Calculated properties

| crystal | symmetry | method | magnetic moment [μB per atom] |
|---|---|---|---|
| SiNI | Pca2₁, no. 29 | r2SCAN+rVV10 | 0.00 |